Relaxed structures from a DFT study of these cases:
- the reaction Hf(NMe2)2* + F* + HNMe2(g) → Hf(NMe2)3* + HF(g) at a top Hf atom (originally bonded to 6 F) on amorphous HfOF2
- the reaction Hf(NMe2)3* + F* → Hf vacancy + HfF(NMe2)3(g) at a top Hf atom (originally bonded to 6 F) on amorphous HfOF2
- the reaction Hf* + 4 F* → Hf vacancy + HfF4(g) at a top Hf atom (originally bonded to 6 F) on amorphous HfOF2
- the reaction Hf* + 4 F* + 3 HNMe2(g) → Hf vacancy + HfF(NMe2)3(g) + 3 HF(g) at a top Hf atom (originally bonded to 6 F) on amorphous HfOF2
- the reaction Hf(NMe2)2* + F* + Ga(NMe2)3(g) → Hf(NMe2)3* + GaF(NMe2)2(g) at a top Hf atom (originally bonded to 6 F) on amorphous HfOF2
- the reaction Hf* + 4 F* + 3 Ga(NMe2)3(g) → Hf vacancy + HfF(NMe2)3(g) + 3 GaF(NMe2)2(g) at a top Hf atom (originally bonded to 6 F) on amorphous HfOF2
- a top Hf atom (originally bonded to 6 F) carrying 2 NMe2 (the surface has 2 F fewer) on amorphous HfOF2
- a top Hf atom (originally bonded to 6 F) carrying 3 NMe2 (the surface has 3 F fewer) on amorphous HfOF2

They can include metastable forms and reference structures, such as a clean host or a free molecule. Learned potentials proposed many of the starting structures, and made any amorphous part.

A slab (C6F49H18Hf26N3O26), relaxed in r2SCAN+rVV10 with the first 36 atoms held:
128
Lattice="11.8 0 0 0 11.8 0 0 0 32.5" pbc="T T F"
F 8.302 3.018 6
F 3.425 2.494 6.614
F 1.346 1.052 7.099
F 0.21 4.776 7.08
F 6.943 0.965 7.198
F 10.165 1.207 7.404
F 5.303 10.45 7.397
O 11.278 10.572 7.471
O 2.032 9.123 7.688
Hf 8.49 2.426 7.787
F 11.496 7.227 7.981
Hf 2.991 1.745 8.289
F 5.58 5.36 8.307
F 3.144 11.524 8.331
F 10.253 3.521 8.374
Hf 11.736 0.439 8.486
Hf 0.27 9.194 8.462
Hf 3.799 9.376 8.499
O 4.122 7.472 8.623
O 7.626 3.801 8.783
Hf 11.379 5.32 8.775
F 4.939 1.356 8.904
F 7.758 10.149 8.856
Hf 6.371 11.631 8.862
F 3.465 3.66 9.016
F 1.748 5.72 8.99
F 9.46 5.774 9.131
O 8.056 1.02 9.328
O 1.35 1.747 9.431
Hf 3.831 5.732 9.371
F 10.28 8.85 9.618
Hf 7.201 5.455 9.745
O 7.505 7.398 9.68
O 0.691 10.729 9.743
O 5.174 10.18 9.813
O 10.751 1.074 10.111
F 0.107 4.143 10.3
F 2.733 9.27 10.286
Hf 8.416 8.895 10.505
F 11.519 6.676 10.565
O 5.392 5.468 10.725
F 6.321 0.147 10.908
F 9.142 10.896 10.978
Hf 8.918 1.126 11.132
F 3.446 11.648 11.12
Hf 0.334 2.271 11.205
F 3.138 6.34 11.178
F 9.824 2.908 11.344
F 7.262 2.467 11.501
F 8.013 5.115 11.561
Hf 1.582 10.564 11.607
O 2.162 2.99 11.69
F 4.8 8.193 11.695
O 7.032 9.549 11.817
Hf 5.104 10.368 11.865
O 0.469 9.033 12.14
O 0.837 0.525 12.244
F 4.752 2.504 12.174
O 9.242 8.129 12.163
Hf 11.168 7.372 12.461
Hf 4.899 6.265 12.552
F 10.244 0.75 12.803
F 7.839 0.653 12.898
O 3.192 10.038 12.877
O 11.688 2.949 13.097
O 10.104 5.588 13.076
O 6.736 6.845 13.142
F 5.36 0.277 13.156
F 6.164 4.364 13.182
Hf 3.103 3.056 13.308
O 0.76 6.094 13.323
Hf 6.445 2.098 13.384
O 3.582 4.983 13.419
Hf 7.498 8.695 13.653
F 8.167 3.195 13.778
Hf 8.127 5.35 13.752
O 5.621 9.532 13.869
F 8.732 10.301 13.987
O 4.011 7.285 14.121
Hf 11.754 1.089 14.156
F 2.046 1.605 14.334
Hf 11.404 4.577 14.265
F 11.025 8.168 14.428
Hf 3.716 9.224 14.55
F 4.793 2.523 14.577
F 8.673 7.209 14.558
F 1.753 4.063 14.664
Hf 2.338 6.219 14.708
O 0.629 11.115 14.757
O 1.889 8.259 15.05
F 9.98 0.632 15.262
F 9.643 4.625 15.269
N 7.063 1.158 15.44
F 7.139 5.267 15.411
H 5.45 11.587 15.362
F 11.536 2.646 15.507
Hf 0.331 9.433 15.605
F 0.41 5.77 15.773
Hf 8.424 11.21 15.925
F 3.333 10.436 16.023
C 5.918 0.47 16.064
H 8.425 2.665 16.106
N 7.411 9.201 16.061
F 10.21 10.056 16.088
H 6.725 3.146 16.186
C 7.419 2.311 16.324
H 5.629 8.038 16.257
H 5.152 1.162 16.422
F 3.073 5.776 16.414
H 5.385 9.823 16.37
H 9.243 8.16 16.517
C 6.051 8.999 16.6
H 7.779 7.265 16.876
C 8.234 8.258 16.89
H 6.227 11.712 16.973
H 7.375 2.007 17.372
H 10.379 1.038 17.536
F 0.67 9.443 17.472
H 6.066 8.927 17.692
H 8.273 8.61 17.925
N 8.66 11.649 17.869
C 9.826 0.58 18.355
H 7.03 10.555 18.651
H 10.505 11.714 18.903
H 9.515 1.383 19.035
C 7.886 11.143 18.987
H 7.502 0.17 19.599
H 8.496 10.504 19.64

A slab (C6F49H18Hf26N3O26), relaxed in r2SCAN+rVV10 with the first 36 atoms held:
128
Lattice="11.8 0 0 0 11.8 0 0 0 32.5" pbc="T T F"
F 8.302 3.018 6
F 3.425 2.494 6.614
F 1.346 1.052 7.099
F 0.21 4.776 7.08
F 6.943 0.965 7.198
F 10.165 1.207 7.404
F 5.303 10.45 7.397
O 11.278 10.572 7.471
O 2.032 9.123 7.688
Hf 8.49 2.426 7.787
F 11.496 7.227 7.981
Hf 2.991 1.745 8.289
F 5.58 5.36 8.307
F 3.144 11.524 8.331
F 10.253 3.521 8.374
Hf 11.736 0.439 8.486
Hf 0.27 9.194 8.462
Hf 3.799 9.376 8.499
O 4.122 7.472 8.623
O 7.626 3.801 8.783
Hf 11.379 5.32 8.775
F 4.939 1.356 8.904
F 7.758 10.149 8.856
Hf 6.371 11.631 8.862
F 3.465 3.66 9.016
F 1.748 5.72 8.99
F 9.46 5.774 9.131
O 8.056 1.02 9.328
O 1.35 1.747 9.431
Hf 3.831 5.732 9.371
F 10.28 8.85 9.618
Hf 7.201 5.455 9.745
O 7.505 7.398 9.68
O 0.691 10.729 9.743
O 5.174 10.18 9.813
O 10.751 1.074 10.111
F 0.126 4.132 10.292
F 2.736 9.267 10.288
Hf 8.423 8.904 10.455
F 11.47 6.668 10.595
O 5.388 5.471 10.718
F 6.264 0.174 10.895
F 9.169 10.891 10.955
Hf 8.928 1.127 11.127
F 3.432 11.641 11.107
Hf 0.346 2.265 11.223
F 3.13 6.314 11.188
F 9.804 2.919 11.327
F 7.258 2.447 11.558
F 7.999 5.104 11.562
Hf 1.569 10.557 11.614
F 4.795 8.174 11.692
O 7.024 9.584 11.743
O 2.174 2.942 11.751
Hf 5.056 10.353 11.856
O 0.44 9.032 12.12
F 4.765 2.468 12.218
O 9.198 8.189 12.179
O 0.825 0.511 12.266
Hf 11.146 7.386 12.496
Hf 4.878 6.223 12.568
F 7.835 0.538 12.836
F 10.235 0.764 12.794
O 3.179 10.042 12.876
O 11.652 2.957 13.093
O 10.039 5.648 13.134
O 6.728 6.83 13.115
F 5.328 0.204 13.168
F 6.121 4.41 13.178
O 0.715 6.107 13.326
Hf 6.443 1.98 13.399
Hf 3.118 3.034 13.372
O 3.55 4.965 13.439
Hf 7.472 8.68 13.49
Hf 8.063 5.34 13.817
F 8.077 3.167 13.862
O 5.63 9.452 13.856
O 4.012 7.257 14.142
Hf 11.737 1.092 14.177
Hf 11.366 4.583 14.275
F 2.023 1.605 14.381
F 10.945 8.272 14.437
F 4.839 2.447 14.613
Hf 3.698 9.201 14.556
F 8.42 10.076 14.62
F 1.712 4.073 14.664
Hf 2.302 6.245 14.719
F 8.524 7.266 14.675
O 0.599 11.11 14.815
O 1.851 8.278 14.999
F 7.108 0.988 15.116
F 10.039 0.571 15.235
F 9.606 4.626 15.284
F 11.508 2.671 15.502
F 7.088 5.206 15.46
Hf 0.258 9.468 15.702
F 0.353 5.787 15.772
F 3.66 10.364 16.077
H 8.854 2.539 16.178
H 7.319 8.429 16.316
Hf 8.417 11.481 16.329
F 2.991 5.8 16.436
H 9.446 8.139 16.53
H 5.613 8.805 16.666
N 10.226 10.088 16.925
C 6.65 8.933 17.014
N 6.973 10.333 17.188
C 8.73 2.498 17.257
C 9.861 8.715 17.356
F 1.181 9.402 17.367
H 7.896 3.162 17.517
N 8.48 1.136 17.714
H 9.646 2.906 17.703
H 10.739 8.177 17.755
H 4.99 10.706 17.804
H 11.074 11.794 17.891
H 6.713 8.376 17.959
C 10.702 10.8 18.147
C 6.01 10.917 18.131
H 6.127 0.197 18.188
H 9.128 8.73 18.169
H 11.5 10.246 18.643
H 9.884 10.914 18.864
H 6.14 10.493 19.136
C 8.338 1.107 19.154
H 8.099 0.106 19.512
H 7.538 1.781 19.485
H 9.266 1.434 19.645

A slab (C6F49H18Hf26N3O26), relaxed in r2SCAN+rVV10 with the first 36 atoms held:
128
Lattice="11.8 0 0 0 11.8 0 0 0 32.5" pbc="T T F"
F 8.302 3.018 6
F 3.425 2.494 6.614
F 1.346 1.052 7.099
F 0.21 4.776 7.08
F 6.943 0.965 7.198
F 10.165 1.207 7.404
F 5.303 10.45 7.397
O 11.278 10.572 7.471
O 2.032 9.123 7.688
Hf 8.49 2.426 7.787
F 11.496 7.227 7.981
Hf 2.991 1.745 8.289
F 5.58 5.36 8.307
F 3.144 11.524 8.331
F 10.253 3.521 8.374
Hf 11.736 0.439 8.486
Hf 0.27 9.194 8.462
Hf 3.799 9.376 8.499
O 4.122 7.472 8.623
O 7.626 3.801 8.783
Hf 11.379 5.32 8.775
F 4.939 1.356 8.904
F 7.758 10.149 8.856
Hf 6.371 11.631 8.862
F 3.465 3.66 9.016
F 1.748 5.72 8.99
F 9.46 5.774 9.131
O 8.056 1.02 9.328
O 1.35 1.747 9.431
Hf 3.831 5.732 9.371
F 10.28 8.85 9.618
Hf 7.201 5.455 9.745
O 7.505 7.398 9.68
O 0.691 10.729 9.743
O 5.174 10.18 9.813
O 10.751 1.074 10.111
F 0.107 4.143 10.3
F 2.733 9.269 10.286
Hf 8.415 8.895 10.507
F 11.521 6.676 10.563
O 5.393 5.469 10.726
F 6.319 0.148 10.906
F 9.142 10.897 10.978
Hf 8.92 1.127 11.131
F 3.445 11.649 11.116
Hf 0.332 2.273 11.206
F 3.138 6.34 11.178
F 9.828 2.908 11.345
F 7.265 2.471 11.497
F 8.014 5.115 11.562
Hf 1.583 10.565 11.606
O 2.161 2.992 11.688
F 4.798 8.194 11.696
O 7.031 9.549 11.82
Hf 5.104 10.369 11.865
O 0.47 9.034 12.143
O 0.837 0.526 12.244
F 4.751 2.51 12.169
O 9.244 8.13 12.164
Hf 11.17 7.371 12.46
Hf 4.899 6.269 12.552
F 10.246 0.752 12.804
F 7.836 0.655 12.892
O 3.194 10.041 12.875
O 11.69 2.949 13.099
O 10.106 5.587 13.075
O 6.736 6.845 13.142
F 5.358 0.279 13.151
F 6.166 4.36 13.184
Hf 3.102 3.059 13.306
O 0.762 6.096 13.324
Hf 6.446 2.103 13.377
O 3.584 4.985 13.42
Hf 7.501 8.695 13.659
F 8.171 3.194 13.779
Hf 8.129 5.349 13.75
O 5.622 9.527 13.875
F 8.723 10.312 13.985
O 4.011 7.287 14.124
Hf 11.756 1.089 14.158
F 2.048 1.607 14.334
Hf 11.406 4.578 14.266
F 11.024 8.162 14.428
Hf 3.712 9.227 14.549
F 4.786 2.514 14.572
F 8.676 7.206 14.554
F 1.755 4.065 14.665
Hf 2.339 6.222 14.71
O 0.635 11.114 14.757
O 1.89 8.265 15.057
F 9.99 0.634 15.264
F 9.646 4.624 15.27
H 5.642 11.422 15.303
N 7.068 1.17 15.426
F 7.144 5.267 15.411
F 11.541 2.649 15.509
Hf 0.323 9.434 15.603
F 0.411 5.771 15.775
Hf 8.424 11.222 15.926
C 5.963 0.391 16.003
F 3.38 10.446 16.026
H 8.327 2.733 16.145
N 7.437 9.195 16.076
F 10.204 10.053 16.081
H 6.605 3.129 16.179
H 5.088 0.993 16.257
C 7.334 2.328 16.329
H 5.669 8.01 16.283
F 3.073 5.777 16.416
H 5.401 9.789 16.401
H 9.271 8.143 16.5
C 6.082 8.975 16.624
H 7.809 7.251 16.87
C 8.268 8.242 16.885
H 6.261 11.724 16.966
H 7.273 2.01 17.373
H 10.236 1.326 17.495
F 0.67 9.45 17.468
H 6.107 8.902 17.717
N 8.687 11.729 17.849
H 8.32 8.584 17.924
C 9.76 0.798 18.32
H 7.2 10.458 18.646
H 10.525 0.219 18.853
H 9.364 1.549 19.014
C 7.999 11.124 18.975
H 7.546 0.096 19.611
H 8.688 10.541 19.6

A slab (C6F49H18Hf26N3O26), relaxed in r2SCAN+rVV10 with the first 36 atoms held:
128
Lattice="11.8 0 0 0 11.8 0 0 0 32.5" pbc="T T F"
F 8.302 3.018 6
F 3.425 2.494 6.614
F 1.346 1.052 7.099
F 0.21 4.776 7.08
F 6.943 0.965 7.198
F 10.165 1.207 7.404
F 5.303 10.45 7.397
O 11.278 10.572 7.471
O 2.032 9.123 7.688
Hf 8.49 2.426 7.787
F 11.496 7.227 7.981
Hf 2.991 1.745 8.289
F 5.58 5.36 8.307
F 3.144 11.524 8.331
F 10.253 3.521 8.374
Hf 11.736 0.439 8.486
Hf 0.27 9.194 8.462
Hf 3.799 9.376 8.499
O 4.122 7.472 8.623
O 7.626 3.801 8.783
Hf 11.379 5.32 8.775
F 4.939 1.356 8.904
F 7.758 10.149 8.856
Hf 6.371 11.631 8.862
F 3.465 3.66 9.016
F 1.748 5.72 8.99
F 9.46 5.774 9.131
O 8.056 1.02 9.328
O 1.35 1.747 9.431
Hf 3.831 5.732 9.371
F 10.28 8.85 9.618
Hf 7.201 5.455 9.745
O 7.505 7.398 9.68
O 0.691 10.729 9.743
O 5.174 10.18 9.813
O 10.751 1.074 10.111
F 0.13 4.133 10.291
F 2.735 9.265 10.291
Hf 8.422 8.906 10.454
F 11.462 6.663 10.604
O 5.387 5.477 10.716
F 6.24 0.185 10.891
F 9.181 10.889 10.948
Hf 8.938 1.124 11.123
F 3.42 11.631 11.105
Hf 0.349 2.269 11.223
F 3.129 6.312 11.187
F 9.815 2.917 11.332
F 7.276 2.446 11.57
F 7.998 5.104 11.564
Hf 1.564 10.554 11.62
F 4.79 8.176 11.684
O 7.023 9.591 11.737
O 2.179 2.94 11.752
Hf 5.043 10.34 11.851
O 0.437 9.027 12.124
F 4.775 2.476 12.214
O 9.198 8.199 12.183
O 0.816 0.511 12.262
Hf 11.14 7.385 12.504
Hf 4.881 6.228 12.568
F 7.826 0.497 12.798
F 10.222 0.772 12.821
O 3.169 10.039 12.889
O 11.658 2.96 13.095
O 6.732 6.849 13.111
F 5.283 0.188 13.156
F 6.102 4.466 13.175
O 10.028 5.651 13.155
O 0.709 6.111 13.34
Hf 6.436 1.927 13.386
Hf 3.127 3.042 13.37
O 3.543 4.974 13.438
Hf 7.477 8.693 13.487
Hf 8.046 5.343 13.828
O 5.625 9.451 13.846
F 8.004 3.154 13.907
O 4.009 7.264 14.145
Hf 11.751 1.096 14.177
Hf 11.359 4.578 14.285
F 2.038 1.606 14.375
F 10.947 8.277 14.443
F 4.853 2.444 14.608
Hf 3.706 9.204 14.572
F 8.37 10.125 14.629
F 1.716 4.074 14.663
Hf 2.302 6.245 14.724
F 8.52 7.278 14.677
O 0.627 11.11 14.802
O 1.859 8.279 15.036
F 7.062 0.863 15.052
F 10.096 0.576 15.283
F 9.589 4.572 15.28
F 11.537 2.677 15.506
F 7.08 5.239 15.477
Hf 0.269 9.477 15.702
F 0.347 5.775 15.783
H 7.124 8.599 16.12
F 3.757 10.327 16.126
Hf 8.434 11.501 16.339
F 2.995 5.784 16.435
H 9.344 8.176 16.533
H 5.556 8.968 16.885
N 10.217 10.091 16.871
C 6.646 8.993 17.018
H 7.06 2.978 17.073
H 6.252 1.419 17.312
C 9.826 8.737 17.332
N 7.095 10.334 17.343
F 1.14 9.48 17.396
N 8.368 1.364 17.475
H 9.352 3.224 17.497
C 7.085 2.041 17.645
H 10.418 1.839 17.666
H 10.705 8.165 17.682
H 6.879 8.279 17.819
H 11.223 11.738 17.78
C 9.44 2.226 17.942
C 10.647 10.859 18.071
H 9.142 8.785 18.183
H 5.361 10.784 18.473
C 6.449 10.721 18.598
H 6.913 2.288 18.701
H 11.28 10.255 18.725
H 9.78 11.188 18.665
H 9.408 2.339 19.034
H 6.822 11.679 18.95
H 6.65 9.972 19.375

A slab (C6F49H18Hf26N3O26), relaxed in r2SCAN+rVV10 with the first 36 atoms held:
128
Lattice="11.8 0 0 0 11.8 0 0 0 32.5" pbc="T T F"
F 8.302 3.018 6
F 3.425 2.494 6.614
F 1.346 1.052 7.099
F 0.21 4.776 7.08
F 6.943 0.965 7.198
F 10.165 1.207 7.404
F 5.303 10.45 7.397
O 11.278 10.572 7.471
O 2.032 9.123 7.688
Hf 8.49 2.426 7.787
F 11.496 7.227 7.981
Hf 2.991 1.745 8.289
F 5.58 5.36 8.307
F 3.144 11.524 8.331
F 10.253 3.521 8.374
Hf 11.736 0.439 8.486
Hf 0.27 9.194 8.462
Hf 3.799 9.376 8.499
O 4.122 7.472 8.623
O 7.626 3.801 8.783
Hf 11.379 5.32 8.775
F 4.939 1.356 8.904
F 7.758 10.149 8.856
Hf 6.371 11.631 8.862
F 3.465 3.66 9.016
F 1.748 5.72 8.99
F 9.46 5.774 9.131
O 8.056 1.02 9.328
O 1.35 1.747 9.431
Hf 3.831 5.732 9.371
F 10.28 8.85 9.618
Hf 7.201 5.455 9.745
O 7.505 7.398 9.68
O 0.691 10.729 9.743
O 5.174 10.18 9.813
O 10.751 1.074 10.111
F 0.144 4.197 10.299
F 2.775 9.297 10.299
F 11.43 6.591 10.541
Hf 8.42 8.902 10.482
O 5.401 5.487 10.76
F 6.381 0.102 10.894
F 9.158 10.879 11.01
Hf 8.931 1.118 11.135
Hf 0.362 2.328 11.135
F 3.445 11.636 11.147
F 3.113 6.365 11.167
F 9.861 2.898 11.351
F 7.294 2.437 11.536
O 2.224 3.078 11.636
F 8.002 5.001 11.556
F 4.8 8.227 11.644
Hf 1.571 10.511 11.727
O 0.553 8.769 11.848
O 7.039 9.469 11.82
Hf 5.058 10.365 11.873
O 0.939 0.65 12.047
F 4.885 2.701 12.184
O 9.221 8.083 12.195
Hf 11.226 7.322 12.426
Hf 4.817 6.398 12.54
F 7.859 0.582 12.892
F 10.248 0.715 12.933
O 3.251 10.025 12.923
O 10.15 5.398 12.965
F 5.366 0.284 13.055
O 11.785 2.889 13.066
Hf 3.16 3.08 13.25
O 6.728 6.667 13.164
O 3.652 5.02 13.439
O 0.739 6.05 13.371
Hf 6.486 2.01 13.456
Hf 8.286 5.192 13.595
Hf 7.564 8.529 13.566
O 0.608 10.717 13.645
F 8.387 3.071 13.668
F 6.374 4.168 13.799
O 5.673 9.485 13.898
Hf 0.167 0.942 13.973
O 3.941 7.392 14.097
F 2.147 1.508 14.256
Hf 11.419 4.435 14.282
F 11.025 8.338 14.295
F 8.165 10.344 14.441
F 4.707 2.321 14.525
F 1.783 3.999 14.619
F 8.701 6.937 14.575
Hf 2.331 6.216 14.722
Hf 3.713 9.313 14.769
H 9.023 0.745 14.888
O 1.873 8.2 15.144
F 9.53 4.588 15.227
Hf 0.464 9.625 15.332
N 7.003 1.085 15.435
F 11.404 2.531 15.376
F 4.634 11.29 15.385
F 7.225 8.568 15.636
C 8.464 1.181 15.708
F 11.525 11.666 15.702
H 8.777 2.219 15.839
F 0.399 5.604 15.79
F 2.253 10.54 15.776
Hf 6.48 10.553 15.813
H 5.491 7.182 16.331
H 6.399 2.887 16.448
F 3.08 5.657 16.386
H 8.712 0.644 16.626
H 5.279 1.537 16.62
C 6.335 1.796 16.559
N 4.804 9.166 16.68
H 8.98 9.687 16.822
F 11.389 9.305 17.006
C 5.188 7.824 17.154
H 6.83 1.543 17.497
N 7.305 10.697 17.648
H 3.956 10.892 17.607
H 4.343 7.346 17.656
C 4.144 9.84 17.818
C 8.62 10.073 17.775
H 6.023 7.89 17.861
H 3.18 9.37 18.047
H 9.366 10.793 18.133
H 8.599 9.231 18.478
H 4.767 9.759 18.711
C 6.9 11.252 18.924
H 5.927 11.736 18.864
H 7.629 0.198 19.27
H 6.848 10.473 19.697

A slab (C6F49H18Hf26N3O26), relaxed in r2SCAN+rVV10 with the first 36 atoms held:
128
Lattice="11.8 0 0 0 11.8 0 0 0 32.5" pbc="T T F"
F 8.302 3.018 6
F 3.425 2.494 6.614
F 1.346 1.052 7.099
F 0.21 4.776 7.08
F 6.943 0.965 7.198
F 10.165 1.207 7.404
F 5.303 10.45 7.397
O 11.278 10.572 7.471
O 2.032 9.123 7.688
Hf 8.49 2.426 7.787
F 11.496 7.227 7.981
Hf 2.991 1.745 8.289
F 5.58 5.36 8.307
F 3.144 11.524 8.331
F 10.253 3.521 8.374
Hf 11.736 0.439 8.486
Hf 0.27 9.194 8.462
Hf 3.799 9.376 8.499
O 4.122 7.472 8.623
O 7.626 3.801 8.783
Hf 11.379 5.32 8.775
F 4.939 1.356 8.904
F 7.758 10.149 8.856
Hf 6.371 11.631 8.862
F 3.465 3.66 9.016
F 1.748 5.72 8.99
F 9.46 5.774 9.131
O 8.056 1.02 9.328
O 1.35 1.747 9.431
Hf 3.831 5.732 9.371
F 10.28 8.85 9.618
Hf 7.201 5.455 9.745
O 7.505 7.398 9.68
O 0.691 10.729 9.743
O 5.174 10.18 9.813
O 10.751 1.074 10.111
F 0.102 4.17 10.296
F 2.777 9.267 10.308
Hf 8.424 8.897 10.478
F 11.409 6.566 10.562
O 5.391 5.473 10.727
F 6.314 0.15 10.874
F 9.181 10.893 11.023
Hf 8.952 1.127 11.101
Hf 0.373 2.317 11.155
F 3.136 6.336 11.19
F 3.412 11.581 11.167
F 9.862 2.884 11.441
F 7.271 2.497 11.451
O 2.205 3.099 11.605
F 8.005 5.117 11.571
F 4.876 8.158 11.697
Hf 1.539 10.458 11.741
O 7.052 9.553 11.812
O 0.494 8.753 11.873
Hf 5.032 10.314 11.85
O 0.915 0.614 12.06
F 4.716 2.495 12.073
O 9.21 8.129 12.203
Hf 11.178 7.255 12.46
Hf 4.856 6.244 12.561
F 7.815 0.641 12.796
O 3.252 9.921 12.911
F 5.308 0.236 13.026
F 10.226 0.705 13.003
O 0.033 2.864 13.092
F 6.152 4.294 13.134
O 10.073 5.465 13.126
O 6.706 6.754 13.199
Hf 6.363 2.058 13.251
Hf 3.066 3.036 13.258
O 0.736 5.983 13.34
O 3.583 4.947 13.443
Hf 7.522 8.543 13.536
O 0.66 10.685 13.704
H 8.592 10.893 13.676
Hf 8.104 5.215 13.816
F 8.061 3.057 13.868
Hf 0.171 0.914 14.005
O 5.709 9.508 13.97
O 3.948 7.312 14.078
F 2.173 1.439 14.288
Hf 11.373 4.425 14.303
F 11.077 8.232 14.359
F 4.774 2.48 14.496
H 9.939 10.096 14.453
F 8.632 7.096 14.634
F 1.77 3.944 14.696
Hf 2.311 6.151 14.702
Hf 3.667 9.214 14.735
C 8.987 10.598 14.65
F 6.74 0.869 14.992
O 1.864 8.139 15.092
H 9.179 11.527 15.195
F 9.595 4.479 15.289
N 8.052 9.71 15.35
F 4.345 11.289 15.272
F 11.379 2.439 15.376
F 7.085 5.105 15.443
Hf 0.481 9.574 15.383
F 0.386 5.615 15.776
H 6.237 7.47 15.804
Hf 6.201 10.794 15.844
F 11.616 11.635 15.765
F 2.268 10.363 15.936
H 9.467 8.457 16.319
F 3.04 5.711 16.418
N 5.006 9.051 16.566
C 8.673 9.16 16.568
H 4.856 6.926 16.741
C 5.616 7.708 16.669
H 5.521 1.435 16.978
H 7.937 8.608 17.149
F 11.545 9.284 17.13
H 9.093 9.96 17.181
H 6.242 7.631 17.565
N 6.509 11.491 17.698
C 4.232 9.289 17.804
H 3.808 10.292 17.809
C 5.986 1.046 17.888
H 3.413 8.564 17.9
H 6.786 1.742 18.167
H 5.225 1.057 18.677
H 4.875 9.177 18.683
H 7.281 9.906 18.846
C 7.001 10.953 18.949
H 7.882 11.507 19.298
H 6.237 11.024 19.733

A slab (C6F49H18Hf26N3O26), relaxed in r2SCAN+rVV10 with the first 36 atoms held:
128
Lattice="11.8 0 0 0 11.8 0 0 0 32.5" pbc="T T F"
F 8.302 3.018 6
F 3.425 2.494 6.614
F 1.346 1.052 7.099
F 0.21 4.776 7.08
F 6.943 0.965 7.198
F 10.165 1.207 7.404
F 5.303 10.45 7.397
O 11.278 10.572 7.471
O 2.032 9.123 7.688
Hf 8.49 2.426 7.787
F 11.496 7.227 7.981
Hf 2.991 1.745 8.289
F 5.58 5.36 8.307
F 3.144 11.524 8.331
F 10.253 3.521 8.374
Hf 11.736 0.439 8.486
Hf 0.27 9.194 8.462
Hf 3.799 9.376 8.499
O 4.122 7.472 8.623
O 7.626 3.801 8.783
Hf 11.379 5.32 8.775
F 4.939 1.356 8.904
F 7.758 10.149 8.856
Hf 6.371 11.631 8.862
F 3.465 3.66 9.016
F 1.748 5.72 8.99
F 9.46 5.774 9.131
O 8.056 1.02 9.328
O 1.35 1.747 9.431
Hf 3.831 5.732 9.371
F 10.28 8.85 9.618
Hf 7.201 5.455 9.745
O 7.505 7.398 9.68
O 0.691 10.729 9.743
O 5.174 10.18 9.813
O 10.751 1.074 10.111
F 0.012 4.177 10.329
F 2.784 9.264 10.309
F 11.439 6.58 10.537
Hf 8.429 8.894 10.468
O 5.394 5.484 10.724
F 6.364 0.112 10.891
Hf 8.927 1.139 11.137
Hf 0.402 2.322 11.134
F 9.161 10.914 11.073
F 3.145 6.365 11.183
F 3.449 11.574 11.172
O 2.242 3.166 11.403
F 7.249 2.462 11.46
F 9.94 2.843 11.57
F 8.011 5.098 11.566
F 4.888 8.155 11.728
Hf 1.558 10.445 11.733
O 7.065 9.534 11.814
Hf 5.045 10.304 11.847
O 0.516 8.738 11.864
O 0.981 0.622 12.057
F 4.606 2.418 12.086
O 9.232 8.094 12.174
Hf 11.215 7.227 12.448
Hf 4.838 6.21 12.572
F 7.818 0.704 12.919
O 3.267 9.917 12.912
F 10.289 0.771 13.007
F 5.391 0.199 13.076
O 0.393 2.903 13.123
F 6.068 4.319 13.114
O 10.114 5.425 13.097
Hf 2.852 3.064 13.178
O 6.708 6.733 13.194
Hf 6.261 2.099 13.314
O 0.766 5.968 13.348
O 3.492 4.948 13.398
Hf 7.556 8.5 13.504
F 8.043 3.128 13.747
O 0.634 10.666 13.676
Hf 8.12 5.213 13.779
H 8.717 11.059 13.78
Hf 0.246 0.89 14.001
O 5.753 9.487 14.002
O 3.985 7.287 14.123
H 9.92 9.832 14.113
F 2.215 1.385 14.337
Hf 11.4 4.433 14.317
F 4.58 2.582 14.408
F 11.125 8.172 14.351
F 8.674 7.066 14.601
C 9.153 10.463 14.577
Hf 2.333 6.147 14.74
Hf 3.676 9.21 14.749
F 1.792 3.984 14.853
H 8.772 1.246 15.038
O 1.877 8.142 15.091
F 4.365 11.275 15.205
F 11.248 2.43 15.26
F 9.597 4.487 15.27
N 8.129 9.671 15.278
H 9.634 11.155 15.269
N 6.67 1.2 15.433
F 7.087 5.058 15.403
Hf 0.486 9.563 15.37
Hf 6.273 10.773 15.707
F 0.32 5.656 15.774
F 11.719 11.662 15.779
C 8.083 1.441 15.852
F 2.264 10.381 15.893
H 6.085 7.501 16.026
H 8.217 2.484 16.146
H 9.508 8.377 16.245
H 4.795 1.527 16.427
C 5.841 1.805 16.528
H 5.911 2.896 16.503
F 3.032 5.779 16.482
C 8.708 9.068 16.499
N 4.924 9.207 16.597
H 8.348 0.823 16.718
C 5.519 7.885 16.88
H 7.952 8.505 17.038
H 4.745 7.146 17.105
F 11.541 9.299 17.11
H 9.097 9.847 17.155
H 6.217 1.464 17.496
F 6.847 10.974 17.522
H 6.186 7.938 17.747
H 3.861 10.689 17.682
C 4.263 9.687 17.828
H 3.437 9.027 18.114
H 4.983 9.718 18.65
